Q: What does MACE-MPA-0 (machine-learned potential) give for Co2RuSi6 in Immm (remark: doubtful: it relaxed to a cell whose proportions differ from the given one's by over 8%)?
A: The isotropic shear modulus μ (Hill approximation) is 42.80 GPa and the polycrystalline Young's modulus (Hill) is 117.6 GPa.

Task: estimate the PET-OMat-S (machine-learned potential) result for MoZrN2 in P4/mmm (fixed HfZrN2 cell).
Answer: isotropic shear modulus μ (Hill approximation) 83.21 GPa, polycrystalline Young's modulus (Hill) 217.3 GPa, C11 300.1 GPa, C12 165.0 GPa, C13 94.31 GPa and C33 372.9 GPa

Task: estimate the EAM (force field) result for AgNiCu2 in Cm.
Answer: isotropic shear modulus μ (Hill approximation) 18.98 GPa, polycrystalline Young's modulus (Hill) 53.91 GPa, polycrystalline Poisson's ratio ν (Hill average) 0.420, longitudinal acoustic velocity (polycrystalline average) 3.886 km/s, transverse sound velocity vt of the polycrystalline aggregate 1.441 km/s and θD^el 205.4 K

Q: What does PBE+D3(BJ) give for β-GaS in P63/mmc?
A: The isotropic shear modulus μ (Hill approximation) is 21.53 GPa, the polycrystalline Young's modulus (Hill) is 53.73 GPa, the total-energy difference E − E_R-3m is -4.52 meV/atom and the polycrystalline Poisson's ratio ν (Hill average) is 0.248.

Task: estimate the MACE-MPA-0 (machine-learned potential) result for K2TaSbO6 in Fm-3m.
Answer: isotropic shear modulus μ (Hill approximation) 111.0 GPa, polycrystalline Young's modulus (Hill) 267.5 GPa, C11 328.9 GPa, C12 62.58 GPa, C44 98.24 GPa and polycrystalline Poisson's ratio ν (Hill average) 0.205

Task: estimate the MACE-MPA-0 (machine-learned potential) result for ZrNbGe2Si2 in C2.
Answer: isotropic shear modulus μ (Hill approximation) 101.7 GPa, polycrystalline Young's modulus (Hill) 252.6 GPa, polycrystalline Poisson's ratio ν (Hill average) 0.241, longitudinal acoustic velocity (polycrystalline average) 6.761 km/s, transverse sound velocity vt of the polycrystalline aggregate 3.947 km/s and θD^el 513.6 K

Task: estimate the PET-OMat-S (machine-learned potential) result for MnFe3Ge8 in C222.
Answer: isotropic shear modulus μ (Hill approximation) 71.00 GPa and polycrystalline Young's modulus (Hill) 175.1 GPa

Q: What does MACE-MPA-0 (machine-learned potential) give for Ti7Cu3Al4 in P4mm?
A: The isotropic shear modulus μ (Hill approximation) is 54.37 GPa, the polycrystalline Young's modulus (Hill) is 142.3 GPa, the C11 is 181.7 GPa, the C12 is 78.83 GPa, the C13 is 108.6 GPa and the C33 is 161.3 GPa.

Q: What does PET-OMAD-S (machine-learned potential) give for ordered Sc0.5In0.5N in P4/nmm?
A: The isotropic shear modulus μ (Hill approximation) is 112.5 GPa, the polycrystalline Young's modulus (Hill) is 280.0 GPa, the C11 is 354.9 GPa, the C12 is 72.67 GPa, the C13 is 125.8 GPa and the C33 is 289.7 GPa.

Task: estimate the PET-OMat-S (machine-learned potential) result for BaSe in P63/mmc (P = 0.5 GPa, initial space group P63/mmc).
Answer: isotropic shear modulus μ (Hill approximation) 18.44 GPa, polycrystalline Young's modulus (Hill) 47.10 GPa and enthalpy difference with respect to the B1 phase 63.98 meV/atom

Task: estimate the MACE-MPA-0 (machine-learned potential) result for ordered Ta0.25Nb0.75P in Pmm2.
Answer: isotropic shear modulus μ (Hill approximation) 115.6 GPa, polycrystalline Young's modulus (Hill) 292.6 GPa, polycrystalline Poisson's ratio ν (Hill average) 0.266, longitudinal acoustic velocity (polycrystalline average) 6.811 km/s, transverse sound velocity vt of the polycrystalline aggregate 3.848 km/s and θD^el 510.9 K

Task: estimate the PET-OMat-S (machine-learned potential) result for Fe3Co2Ni in P4/mmm.
Answer: isotropic shear modulus μ (Hill approximation) 36.17 GPa, polycrystalline Young's modulus (Hill) 101.1 GPa, C11 171.7 GPa, C12 170.9 GPa, C13 150.7 GPa and C33 184.4 GPa